{"formula": "rhombohedral copper chromium disulfide(112̄0)", "sg": "R3m, No. 160", "case": "3.5 Å thick", "xc": "r²SCAN", "work function [eV]": 5.04}
{"formula": "LaPd₄Sn₆", "case": "(001)-oriented film, with a thickness of about 10 Å, orientation given in the ordered crystal's own axes", "xc": "optB88-vdW", "work function [eV]": 4.34}
{"formula": "trigonal PtNiAgAl₃(112̄0)", "sg": "P3m1, No. 156", "case": "7.2 Å thick", "xc": "HSE06", "work function [eV]": 4.45}
{"formula": "L12 Fe₃Ni(111)", "case": "8.0 Å thick", "xc": "optB86b-vdW", "work function [eV]": 5.16}
{"formula": "rhombohedral RhTeS₂(112̄0)", "sg": "R3̄m, No. 166", "case": "10.6 Å thick", "xc": "PBEsol", "work function [eV]": 4.73}
{"formula": "monoclinic Zr₂Ti₂C₃(001)", "sg": "C2/m, No. 12", "case": "10.5 Å thick", "xc": "r²SCAN", "work function [eV]": 3.38}
{"formula": "rhombohedral Mn₃Ga₄(0001)", "sg": "R3̄m, No. 166", "case": "13.0 Å thick", "xc": "PBEsol", "work function [eV]": 4.55}
{"formula": "tetragonal TaPd₅Al₄(101)", "sg": "P4/mmm, No. 123", "case": "11.6 Å thick", "xc": "HSE06", "work function [eV]": 4.28}
{"formula": "hexagonal ZrAgAl(112̄0)", "sg": "P6₃/mmc, No. 194", "case": "6.8 Å thick", "xc": "MS0", "work function [eV]": 4.40}
{"formula": "Ca3Zn2Ge4", "sg": "C2/m", "case": "(010) surface, 8.4 Å film", "xc": "WC", "work function [eV]": 3.11}
{"formula": "La3Pt3P2", "sg": "Cmcm", "case": "(010) surface, 11.0 Å film", "xc": "r²SCAN", "work function [eV]": 3.38}
{"formula": "orthorhombic Mo₆Ag(100)", "sg": "Fmmm, No. 69", "case": "7.8 Å thick", "xc": "HSE06", "work function [eV]": 3.85}
{"formula": "millerite (nickel(II) sulfide)", "case": "(112̄0) face, 9.4 Å thick", "xc": "r²SCAN", "work function [eV]": 5.51}
{"formula": "monoclinic HfNbTi₂C₄(010)", "sg": "Cm, No. 8", "case": "7.8 Å thick", "xc": "r2SCAN+D3(BJ)-ATM", "work function [eV]": 3.79}
{"formula": "rhombohedral TiCoAl₂(112̄0)", "sg": "R3̄m, No. 166", "case": "8.3 Å thick", "xc": "WC", "work function [eV]": 3.47}
{"formula": "WAs2", "sg": "Cmc21", "case": "(010) surface, 17.6 Å film", "xc": "rev-vdW-DF2", "work function [eV]": 5.00}
{"formula": "TaRu₃", "case": "(0001)-oriented film, thickness ≈ 9 Å, Co substituted for the outermost Ru", "xc": "PBEsol", "work function [eV]": 4.62}
{"formula": "TaWGe", "sg": "P-62m", "case": "(10-10) surface, 18.3 Å film", "xc": "HSE06", "work function [eV]": 4.62}
{"formula": "Hf₃TiS₃Se₅", "case": "point defect Sb(Se) (site 1 of 5) in a sheet, 1/15 substitution", "xc": "r2SCAN+D3(BJ)", "remark": "doubtful", "work function [eV]": 5.65}
{"formula": "silver", "case": "(311)-oriented film, thickness ≈ 10 Å, Al substituted for the outermost Ag", "xc": "r²SCAN", "work function [eV]": 4.37}
{"formula": "rhombohedral iridium trioxide(112̄0)", "sg": "R3̄c, No. 167", "case": "7.2 Å thick", "xc": "r²SCAN", "work function [eV]": 6.80}
{"formula": "orthorhombic AuAg₅Zn₆(010)", "sg": "Cmmm, No. 65", "case": "19.7 Å thick", "xc": "PBEsol", "work function [eV]": 4.70}
{"formula": "tetragonal NpIr₂Si₂(100)", "sg": "P4/nmm, No. 129", "case": "4.1 Å thick", "xc": "PBEsol+SOC", "remark": "not the ground state; doubtful: the run may have ended in a false, metastable or unconverged electronic or spin state", "work function [eV]": 3.71}
{"formula": "BaAu2InSn", "sg": "I-4m2", "case": "(100) surface, 9.3 Å film", "xc": "r²SCAN", "work function [eV]": 3.79}
{"formula": "NbWPd2Si2", "sg": "P21/m", "case": "(010) surface, 7.4 Å film", "xc": "vdW-DF-cx", "work function [eV]": 4.42}
{"formula": "monoclinic NbW₄S₈Se₂", "sg": "Cm, No. 8", "case": "two-dimensional crystal, layer count 2", "xc": "LDA", "work function [eV]": 5.89}
{"formula": "PtAu₃", "case": "(110)-oriented film, film thickness ~8 Å, {100}-oriented with respect to the parent cubic axes", "xc": "HSE06", "work function [eV]": 5.21}
{"formula": "orthorhombic Sc₆Ru₅Ge(001)", "sg": "Immm, No. 71", "case": "20.2 Å thick", "xc": "PBEsol", "work function [eV]": 4.07}
{"formula": "hexagonal BaIrGa₂(101̄0)", "sg": "P6₃/mmc, No. 194", "case": "3.7 Å thick", "xc": "HSE06", "remark": "doubtful", "work function [eV]": 3.03}
{"formula": "rhombohedral CoPt₂Cu(112̄0)", "sg": "R3m, No. 160", "case": "8.0 Å thick", "xc": "r2SCAN+rVV10", "work function [eV]": 4.83}
{"formula": "tetragonal LaRu₂GeP(100)", "sg": "I4mm, No. 107", "case": "6.2 Å thick", "xc": "r²SCAN", "work function [eV]": 4.00}
{"formula": "Pd₂Ga₂Al", "case": "(101̄0)-oriented film, ~11 Å thick, indexed on the ordered crystal's axes, outermost Ga replaced by Sn", "xc": "HSE06", "work function [eV]": 4.55}